O on C's site next to Sc on Si's site in 4H-SiC (space group P63mc) (4H polytype, charge 0, spin 1/2, on the hexagonal site of C and the quasi-cubic site of Si, about C1 symmetry, nucleus: C with 4 Si at 1.86 to 1.89 Å, 1.86 Å from the atom with the most spin, the lower in isotropic coupling's size of 2 such) was studied in DFT-HSE06, where its isotropic ¹³C hyperfine coupling a equals 21.8 MHz, its axial ¹³C hyperfine coupling b (A∥ = a + 2b) equals 5.24 MHz, its net spin on the atom (in its Voronoi cell) equals 0.058 electrons, its net s spin on the atom (in its PAW sphere) equals 0.003 electrons and its net p spin on the atom (in its PAW sphere) equals 0.021 electrons.
The Mg-H pair (Mg_C–H_i) in cubic diamond (C) (charge +1, spin 1, about C3v symmetry, nucleus: C with 4 C at 1.50 to 1.55 Å, 2.34 Å from the atom with the most spin, mean of 3 alike) was studied in r2SCAN on HSE06 geometries (remark: in a test radical the isotropic part was over 25% off the all-electron value), where its isotropic ¹³C hyperfine coupling a equals 8.35 MHz and its axial ¹³C hyperfine coupling b (A∥ = a + 2b) equals 1.88 MHz.